1. low-density amorphous structure of InGaZnO4 at 4.75 grams per cubic centimetre, Zn atom (bonded to 4 O; 3.76 Å from the defect) at an O vacancy (charge 0; the missing O was bonded to 2 In and 1 Ga; nearest metals Ga at 1.4 Å, In at 1.7 Å, In at 2.3 Å, Ga at 3.3 Å and Zn at 3.8 Å): HSE06 on r2SCAN geometries (remark: such values missed their lab check; a learned potential made the glass) C_Q(⁶⁷Zn) -28.4 MHz